crystal  symmetry  case  theory  remark  result
molybdenum (110) (clean starting surface, added hydrogen coverage 14.3 nm⁻²)  -  recoil ejection of MoH from the surface, collective kick of the MoH unit (shared ligands in) along the surface normal, outward, 10 Mo–Mo, 2 Mo–H and 2 H–Mo bonds to the surface, Mo at −1.08 Å relative to the highest atom, 0.84 nm² cell, 0 K, one 8.426 eV trajectory, departing species = kicked atoms with ligands that went along, minus any shed  r2SCAN molecular dynamics  -  force pulling the departing fragment back (at 13.99 fs) 3.37 eV/Å; force pulling the departing fragment back (at 27.19 fs) 2.60 eV/Å; force pulling the departing fragment back (at 42 fs) 2.09 eV/Å; force pulling the departing fragment back (at 60.69 fs) 2.58 eV/Å; force pulling the departing fragment back (at 80.46 fs) 2.44 eV/Å; force pulling the departing fragment back (at 109.06 fs) 1.80 eV/Å
quartz (SiO₂)  P3₂21, trigonal  substitutional tin on the silicon site complexed with a native oxygen interstitial, most stable configuration of each charge state  r2SCAN meta-GGA  not checked against measurements  relaxation volume (charge +1, Fermi level at the valence band top) 24.9 Å³; relaxation volume (charge +1, Fermi level at the conduction band bottom) 39.8 Å³
Zr at the (11-23)[1-100] symmetric tilt grain boundary in hcp Ru  -  one solute atom per 0.83 nm²  RPBE  only its sign in r2SCAN was checked against measurements  Rice-Wang change in the work of separation per solute atom (negative if embrittling) (solute at its most stable site on either fracture surface) -0.13 eV
ZB GaAs  -  substitutional silicon on the arsenic site complexed with an arsenic-site vacancy, charge -1, spin 1/2, about C1 symmetry, nucleus: Ga with 3 As at 2.50 to 2.62 Å and 1 Ga at 2.90 Å, 3.58 Å from the atom with the most spin  DD-PBE0 on HSE06 geometries  this charge is never the stable one; rough, as it's sensitive to the k-mesh; the isotropic part lacks core polarization  isotropic ⁶⁹Ga hyperfine coupling a 221 MHz; axial ⁶⁹Ga hyperfine coupling b (A∥ = a + 2b) 6.87 MHz